Computed values

Q: What does PBE0-D3(BJ) on r²SCAN+rVV10 geometries give for the reaction Sn-O + NH3 → Sn-NH2 + H-O of one molecule with one Sn-O bond in non-crystalline ZnSnO$_{3}$ (for cleavage of an individual 1.96 Å Sn–O bond chosen for a low-lying transition state, target Sn bearing 5 O, departing O shared by 1 Sn and 2 Zn at 110° and 112° to that bond) (remark: the same calculation in r2SCAN+rVV10 missed its lab check on reaction energies; a learned potential made the glass; other bonds change too; the search is unsure in glasses with a metal; the attacked bond doesn't fully break; includes a lasting rearrangement of the glass)?
A: The energy change on reaction, starting from the free gas and the gas-free glass (negative when favoured) is 0.37 eV.

Task: estimate the RPBE//rev-vdW-DF2 result for the reaction SiH2Cl2* → SiHCl2* + H* on Ru/Si-terminated CsCl-type RuSi(110) precovered with 7.2 Cl per nm² (0.97 nm² cell) (remark: the surface itself rearranges).
Answer: apparent activation energy relative to the gas-phase reactant 1.21 eV and E$_{TS}$(covered) − E$_{TS}$(clean), both relative to the gas phase 1.67 eV

Q: What does HSE give for a chlorine dopant on an oxygen site next to a fluorine dopant on an oxygen site (Cl$_{O}$–F$_{O}$) in α-Al$_{2}$O$_{3}$ (charge +1, spin 1/2, about C1 symmetry, nucleus: Cl with 4 Al at 2.17 to 2.30 Å, part of the defect, 3.86 Å from the atom with the most spin) (remark: this charge is never the stable one)?
A: The ³⁵Cl quadrupole coupling constant is 15.5 MHz, the asymmetry parameter η is 0.55, the N↑ − N↓ in the atom's Voronoi cell is 0.024 electrons, the s contribution to the site's PAW-sphere spin magnetisation is 0.004 electrons, the local p-channel spin population (PAW-sphere projection) is 0.004 electrons and the d-projected spin magnetization within the atom's PAW sphere is 0.008 electrons.

Task: estimate the optB88-vdW//rev-vdW-DF2 result for the reaction Mo(CH2CHCH2)Cp(CO)2* → Mo(CH2CHCH2)(CO)2* + (Cp)* on Mo(321) precovered with 1.8 (Cp) per nm² (simulation cell of 1.67 nm² in the surface plane) (remark: the same calculation in rev-vdW-DF2 missed its lab check on clean surfaces' barriers; the barrier may be far too high, as the path may not begin at the reactant's lowest pose; a lower path, on which other bonds change too, may exist; only an estimate, as no saddle converged).
Answer: apparent activation energy relative to the gas-phase reactant -0.09 eV

Task: estimate the HSE result for interstitial H near the Si(001)/SiO$_{2}$ interface (position 0.6 Å into a-SiO$_{2}$ from interface 1, 2 Si nearest neighbours at charge +1, 1 Si nearest neighbours at charge -1, E$_{F}$ at the top of the Si valence band, chemical potential set by H$_{2}$ molecules) (remark: one site in one model; its depth differs with its charge; not checked against measurements).
Answer: E^f (q = +1) 0.40 eV

Q: What does binary-encounter-Bethe (BEB) theory on Hartree-Fock orbitals with an ωB97M-V threshold give for gaseous SnCl3(hfac) (name: trichloro(hexafluoroacetylacetonato)tin) (remark: not checked against measurements)?
A: The total EI cross section (12 eV) is 0.132 Å², the total EI cross section (15 eV) is 1.53 Å², the total EI cross section (20 eV) is 5.46 Å², the total EI cross section (30 eV) is 13.3 Å², the total EI cross section (50 eV) is 21.6 Å² and the total EI cross section (70 eV) is 24.6 Å².

Task: estimate the r²SCAN+rVV10 result for the reaction Si-O + NH3 → Si-NH2 + H-O of one molecule with one Si-O bond in densified amorphous SiO2 (at one 1.64 Å bond picked for a low transition state, with the attacked Si bonded to 4 O, and the leaving O to 2 Si at an angle of 122° to the bond) (remark: this method missed its lab check on reaction energies; the glass is a bond-switching model).
Answer: energy change on reaction, starting from the free gas and the gas-free glass (negative when favoured) -0.05 eV

Task: estimate the rev-vdW-DF2 result for SiCl$_{4}$* → SiCl$_{3}$* + Cl* on the Ni-terminated (100) surface of δ-Ni$_{2}$Si (b < a < c setting) with 3.8 SiCl/nm² preadsorbed (simulation cell of 1.05 nm² in the surface plane) (remark: this method missed its lab check on clean surfaces' barriers; the saddle is mainly another motion than the bond's breaking; the clean surface's value is doubtful).
Answer: E$_{TS}$(covered) − E$_{TS}$(clean), both relative to the gas phase 0.05 eV

Task: estimate the r²SCAN result for a Ga atom (bonded to 4 O; 2.53 Å from the defect) at interstitial H (charge +1; as a hydroxyl; nearest metals Ga at 2.4 Å, Ga at 2.4 Å, Ga at 2.4 Å, Ga at 2.5 Å and Ga at 2.9 Å) in a-GaZnO (Ga:Zn = 5:1) (remark: such values missed their lab check; a learned potential made the glass).
Answer: ⁷¹Ga quadrupolar coupling constant C_Q -8.3 MHz and electric field gradient asymmetry parameter 0.59

Task: estimate the HSE result for Cl on P's site in Ga3AlP4 (space group P-43m) (an ordered alloy).
Answer: shortest Cl–Al separation, defect charge +2 2.42 Å, magnitude of the Cl displacement from its lattice site for defect charge +2 0.09 Å, shortest Cl–Al separation, defect charge +1 2.35 Å, magnitude of the Cl displacement from its lattice site for defect charge +1 0.14 Å, shortest Cl–Al separation, defect charge 0 2.24 Å and magnitude of the Cl displacement from its lattice site for defect charge 0 0.96 Å

Task: estimate the r²SCAN result for an O atom (bonded to 1 In and 3 Ga; 3.03 Å from the defect) at an O vacancy with one H 2.1 Å away (charge -1; as H on metal; the missing O was bonded to 2 Ga and 1 Zn; the metals nearest to the vacant site are Ga at 1.6 Å, Zn at 1.9 Å, Ga at 1.9 Å, Ga at 2.7 Å and Zn at 3.4 Å) in amorphous In-Ga-Zn oxide (In:Ga:Zn = 2:1:1) (remark: not checked against measurements; a learned potential made the glass; it may ionize in a larger cell; metals trap two of the electrons, and in HSE06 such forms are almost never as stable as charge +1; without the cell's charged background, about 0.2 eV higher per unit of positive charge; with the core hole its sign may differ).
Answer: initial-state O 1s core-level shift (CLS) from the mean O binding energy in the defect-free film -0.08 eV and initial-state O 1s core-level binding energy shift relative to the same atom in the defect-free structure -0.11 eV

Q: What does r²SCAN give for Cl_O in a-InGaZnO$_{4}$ (cooling rate 270 K/ps) (O site, original bond lengths 1.82 Å (Ga), 2.14 Å (In), 2.32 Å (In)) (remark: a learned potential made the glass; not checked against measurements; one site in one model; includes a lasting rearrangement of the glass)?
A: The Fermi level, counted upwards from the conduction band minimum, at which the ion takes two electrons and parts into a neutral O vacancy and a distant ion (charge +1) is 0.58 eV.

Q: What does LAK on r²SCAN geometries give for an O atom (bonded to 2 Ga and 1 Zn; to 2 Ga and 2 Zn without the defect; 3.31 Å from the defect) at interstitial H (charge +1; as a hydroxyl; nearest metals Zn at 2.4 Å, In at 2.6 Å, Zn at 2.8 Å, Ga at 3.2 Å and Ga at 3.4 Å) in amorphous mixed oxide of indium, gallium and zinc in the atomic proportions 3:2:1 (remark: such values missed their lab check; a learned potential made the glass)?
A: The ¹⁷O NMR quadrupolar coupling parameter C_Q is -4.51 MHz.

Q: What does r²SCAN give for a Ga atom (bonded to 4 O; to 5 O without the defect; 2.42 Å from the defect) at an O vacancy holding two H (charge 0; as two H on metals; the missing O was bonded to 3 Ga; nearest metals Ga at 1.6 Å, Ga at 2.1 Å, Ga at 2.4 Å, In at 3.3 Å and Ga at 3.4 Å) in a-InGaO (In:Ga = 1:1) (remark: not checked against measurements; a learned potential made the glass; includes a lasting rearrangement of the glass; with the core hole its sign may differ)?
A: The initial-state Ga 1s core-level shift (CLS) from the mean Ga binding energy in the defect-free film is 0.20 eV and the initial-state Ga 1s core-level binding energy shift relative to the same atom in the defect-free structure is 0.22 eV.

Q: What does r²SCAN give for a near-interface V_N–H defect in the Al$_{2}$O$_{3}$/GaN(0001) stack (Ga-face GaN(0001)/Al$_{2}$O$_{3}$, interface no. 1, 4.1 Å on the GaN side) (remark: one site in one model; the passivant doesn't stay bonded at the defect; not checked against measurements)?
A: The E$_{bind}$(H) referenced to H interstitial 5.1 Å deep in GaN, E$_{F}$ at valence-band maximum of GaN, positive for binding is 0.76 eV and the ΔE$_{b}$ (positive if bound) with respect to H_i 5.1 Å deep in the GaN, E$_{F}$ at midgap(GaN) is 0.76 eV.

Q: What does r²SCAN+rVV10//rev-vdW-DF2 give for Cu(C$_{2}$H$_{4}$) adsorbed on Al/Cu-terminated θ-CuAl$_{2}$(101) (remark: the same calculation in rev-vdW-DF2 missed its lab check)?
A: The formation energy referenced to solid Cu and gas-phase CH$_{4}$ and H$_{2}$ is 1.88 eV.

Task: estimate the PBEsol on r²SCAN geometries result for scandium diffusion via vacancies in RuTi (space group Pm$\bar{3}$m, #221) (occupying the Ti lattice site, associated with a missing Ti atom) (remark: not checked against measurements).
Answer: binding energy of the solute–vacancy pair (positive values mean binding) -0.11 eV

Task: estimate the r²SCAN+rVV10 result for the reaction P-O + H2S → P-SH + H-O of one molecule with one P-O bond in borophosphosilicate glass (Si$_{28}$B$_{6}$P$_{4}$O$_{75}$, B:P:Si = 3:2:14) (at the transition state for a representative 1.56 Å P–O bond, attacked P coordinated by 4 O, leaving O by 1 P and 1 Si at 134° to the bond) (remark: the glass is a bond-switching model; other bonds change too; the highest of 2 saddles; a higher saddle may lie on the way).
Answer: interatomic distance from the attacked P center to the leaving-group O 1.52 Å, distance between the attacked P and the S of the molecule 3.03 Å, interatomic distance between the reacting molecule's S and the migrating H 3.98 Å and interatomic distance between the departing O and the migrating H 3.10 Å

Q: What does r²SCAN on r²SCAN+rVV10 geometries give for a C atom (in C2H5; bonded to 3 H and C; one of 2 alike) of the adsorbed product of the step ZnEt* → Zn* + Et* (earlier: ZnEt2 dissociates at its bond to Et) on bare Rh(111) slab (coverage 1.01 × 10¹⁴ cm⁻²) (remark: the product may have lower forms)?
A: The Bader effective charge of carbon in the ground state is -0.05 e, the q$_{Bader}$(C) with the core hole (hole charge included) is -1.12 e and the Bader electron gain ΔN of the adsorbate in response to core ionization (overestimates the transferred charge) is 0.60.

Task: estimate the HSE result for an O vacancy near the interface of SiO2 on the polar faces of Al0.25Ga0.75N (1.4 Å into the amorphous SiO2 from interface 1, the metal face, (0001), of Al0.25Ga0.75N against SiO2, at a site bonded to 1 Ga + 2 Si) (remark: one site in one model; includes a wider rearrangement of the stack; the carrier is trapped on other atoms nearby; not converged with the cell's size; this method missed its lab check).
Answer: U_eff (q = +1) -0.03 eV and U_eff (q = 0) 0.96 eV

Task: estimate the r²SCAN+rVV10 result for polar o-HfO$_{2}$ with 12.5% of the cations replaced by Ce ((111) epitaxial film, biaxial strain of -2%, alloy modelled by one Hf$_{28}$Ce$_{4}$O$_{64}$ SQS, spatially uniform switching by oxygen transit through the metal planes, via Pbcm).
Answer: mean distance moved by the anions relative to the cations 0.710 Å and effective anion charge averaged over the switching path -2.05 e

Q: What does GGA-PBEsol give for an indium dopant on a scandium site next to the scandium vacancy (In$_{Sc}$–V$_{Sc}$) in cubic Sc$_{2}$O$_{3}$ (space group Ia$\bar{3}$, #206) (in the lowest-energy configuration along its migration path) (remark: a rival form or path lies close; not checked against measurements)?
A: The lowest principal elastic dipole moment at charge -3 and E$_{F}$ = E$_{v}$ (positive sign: defect expands the lattice) is 11.2 eV, the intermediate principal value of the force dipole tensor (elastic dipole, positive for dilation of the crystal) in the -3 charge state, E$_{F}$ at the valence band top is 13.4 eV and the maximum eigenvalue of the elastic dipole tensor P$_{ij}$ for q = -3 and E$_{F}$ = E$_{VBM}$ (positive = expansive) is 19.7 eV.

Q: What does RPBE//r²SCAN+rVV10 give for the etch step (*N)2(*NH)Si(OH) + H2O(g) → (*N)(*NH)Si(OH)2 + *NH (H2O breaking the Si-N back bond (to *N), with a neighbouring group of the surface as the proton's relay) on Si$_{3}$N$_{4}$ (amorphous, surface NH$_{2}$: 4.3 nm⁻², surface NH: 4.3 nm⁻²) (Si center, neighbors before reaction O (1.64 Å), N (1.71 Å), N (1.79 Å) and N (1.86 Å), scission of the 1.86 Å bond, 1.16 nm² cell) (remark: r2SCAN+rVV10 missed its lab check on barriers; a higher saddle may lie on the way; a lower path may exist; its edge-sharing tetrahedra may be unusually reactive; one patch of a glass that a learned potential made; one site of one small amorphous model; the surface is metastable, as it has a lower form)?
A: The E$_{a}$ (from the adsorbed state) is 1.70 eV, the ΔE$_{TS}$ vs. isolated reactants is 1.47 eV and the reverse activation barrier is 2.79 eV.

Q: What does HISS give for a near-interface V_O plus H for Al$_{2}$O$_{3}$ on As-terminated In$_{0.5}$Ga$_{0.5}$As(001) (1.8 Å deep in a-Al$_{2}$O$_{3}$ from interface 1 (top As-terminated (001) surface of In$_{0.5}$Ga$_{0.5}$As)) (remark: one site in one model; a metastable level in HSE06; the same calculation in HSE06 missed its lab check)?
A: The defect transition level (0/-1) above E$_{V}$ of In$_{0.5}$Ga$_{0.5}$As is 0.54 eV.

Q: What does HSE give for a boron dopant on a silicon site next to a fluorine dopant on an oxygen site (B$_{Si}$–F$_{O}$) in sinoite (Si$_{2}$N$_{2}$O) (charge -1, spin 1/2, about C1 symmetry, nucleus: Si with 1 O at 1.63 Å and 3 N at 1.69 to 1.75 Å, 3.26 Å from the atom with the most spin) (remark: this charge is never the stable one)?
A: The N↑ − N↓ in the atom's Voronoi cell is 0.023 electrons, the s contribution to the site's PAW-sphere spin magnetisation is 0.006 electrons, the local p-channel spin population (PAW-sphere projection) is 0.009 electrons and the d-projected spin magnetization within the atom's PAW sphere is 0.004 electrons.

Q: What does transition-state theory on PBEsol with r²SCAN+rVV10's prefactor give for Ru adatom at a close-packed Ag(100) step (remark: the same calculation in r2SCAN+rVV10 missed its lab check on barriers; the adatom is metastable, as it's lower once it enters or rearranges the surface; the prefactor is assumed, and may be tenfold off)?
A: The exchange rate per path for step descent at 25 °C is 4.4e+07 s⁻¹, the exchange rate per path for step descent at 100 °C is 4.3e+08 s⁻¹, the exchange rate per path for step descent at 250 °C is 5.8e+09 s⁻¹ and the exchange rate per path for step descent at 400 °C is 2.4e+10 s⁻¹.

Q: What does rev-vdW-DF2 give for the reaction CHCNH2* → CHCNH* + H* on Co/Si-terminated CoSi2(110)?
A: The breaking N-H bond distance at the TS is 1.54 Å, the rigid-slab imaginary frequency at the first-order saddle point, given as a positive number is 1119 1/cm, the net Bader charge of the adsorbate at the transition state is -1.98 e and the ZPVE correction to the forward barrier height is -0.18 eV.

Task: estimate the rev-vdW-DF2//r²SCAN+rVV10 result for the reaction Pd* + 2 Cl* + 2 H2O(g) → Pd vacancy + Pd(OH)2(g) + 2 HCl(g) at a top Pd atom (originally bonded to 4 Cl) on α-PdCl$_{2}$(110) (lateral cell area of 1.55 nm²) (remark: r2SCAN+rVV10 missed its lab check on which materials etch).
Answer: overall energy of reaction per atom etched 6.27 eV

Task: estimate the r²SCAN+rVV10 result for a shorted capacitor of polar (Pca21) Hf0.5Zr0.5O2 (001) between Ti-ended TiN(111) electrodes (8 cation planes thick, ordered alloy, rock-salt TiN strained to fit the film, abrupt single-domain model, polarization counted from cubic fluorite, polarized from bottom to top, with one added H atom between cation planes 3 and 4 from the bottom, one per 79 Å², neutral cell, planes counted from the interface that the polarization points away from) (remark: not checked against measurements; the film became distorted at an interface).
Answer: shift of the local bands in cation layer 7 caused by the defect, measured from the Fermi energy -0.05 eV and shift of the local bands in cation layer 8 caused by the defect, measured from the Fermi energy -0.01 eV

Q: What does LDA + Landauer transport give for the (44$\bar{8}$3) twin grain boundary in WC-structured TaN (remark: the same calculation in r2SCAN missed its lab check on pure metals' clean boundaries; a lower structure may exist; sensitive to the cell, as the crystal has few channels; its magnetic state is unsure)?
A: The spin-up channel area-specific resistance is 75.8 fΩ m² and the spin-down specific resistance is 75.8 fΩ m².

Q: What does r²SCAN+rVV10 give for the band of the N-H stretch of weakly hydrogen-bonded NH bonded to three Al (the lower in wavenumber of 2 such; one mode per cell) at the reacting site after the step O-H* + MoO2Cl2 → O-MoO2Cl* + HCl on AlN(10$\bar{1}$0) passivated with one OH group on every outermost Al and one H atom on every outermost N (lateral cell size 0.9 nm²) (remark: the product may have lower forms)?
A: The mean length of the bonds involved in the stretch is 1.028 Å, the longitudinal Cartesian force constant between the bonded atoms is 36.8 eV/Å² and the hydrogen-to-oxygen distance in the hydrogen bond is 2.29 Å.

Task: estimate the rev-vdW-DF2 result for an ordered monolayer of the phosphonic acid C10H6F17O3P (R-PO(OH)2 → RPO3* + H2, R = 1H,1H,2H,2H-perfluorodecyl) on adsorbate-free Pt(111) surface (coverage 2.5 molecules nm⁻², 1 per surface cell) (remark: this kind of calculation missed its lab check; such changes were mostly too negative).
Answer: coating-induced work function change 0.39 eV